DFT results

According to DFT (r2SCAN), the Mn-Si pair (Mn on Cu's site and Si on Cu's site) in Cu in Fm-3m (108-site supercell) has a Mn–Si distance in the lowest-energy configuration found of 4.40 Å.